Calculated properties

We ran MACE-MPA-0+D3(BJ) (machine-learned potential) on CaSnBi₂O₈ (#44) and found that its bulk modulus is 117 GPa. When Sn₄NO (#109) is calculated with r2SCAN, the volume is 23.4 Å³/atom. We ran r2SCAN on Sn₂BiSbTe₅ (#1) (P1 ordering, 33% unlike pairs) and found that its energy relative to the Cm order is 1.808 meV/atom. When TaMo₂CN₂ (#156) is calculated with WC, the density of states within about 0.2 eV of the Fermi level is 0.348 states/eV per atom. We ran PBEsol on NiAgAl₃ (#8) and found that its density is 5.531 g/cm³, its mean distance to the nearest neighbour is 2.486 Å, its lattice constant a is 10.38 Å, its lattice constant b is 2.759 Å, its lattice constant c is 6.558 Å and its β of the conventional cell is 127.7 °. When CrRu₂Rh₆ (#12) (under biaxial strain of +1.2% in the (001) plane) is calculated with HSE06, the density of states within about 0.2 eV of the Fermi level is 0.766 states/eV per atom, the energy relative to the unstrained cell is 7.031 meV/atom and the mean in-plane stress, positive in tension is 6.841 GPa. When Nb2Co3Cu (R-3m) (-2% biaxial strain in the (10-10) plane) is calculated with PBEsol, the volume is 12.2 Å³/atom. When SrNiGa₃ (#107) is calculated with WC, the density of states within about 0.2 eV of the Fermi level is 0.510 states/eV per atom. When TeAsI (#12) is calculated with LAK (remark: doubtful: it includes the strain energy of another functional's geometry), the energy of formation is -0.12 eV/atom. We ran PBEsol on CaCoIn (Pnma) and found that its density of states within about 0.4 eV of the Fermi level is 1.006 states/eV per atom, its shear modulus (Hill average) is 27.28 GPa, its Young's modulus (Hill average) is 72.37 GPa, its Poisson's ratio (Hill average) is 0.326, its longitudinal speed of sound in a polycrystal is 4.236 km/s and its transverse speed of sound in a polycrystal is 2.150 km/s. When Cr₃Co (#223) is calculated with r2SCAN, the density of states within about 0.2 eV of the Fermi level is 0.872 states/eV per atom, the spin polarisation near the Fermi level is 2.94 % and the largest spin moment on one atom is 1.420 μB. When BaAs₂F₈ (#12) is calculated with PET-MAD-S 1.6+D3(BJ) (machine-learned potential), the energy of formation is -2.80 eV/atom.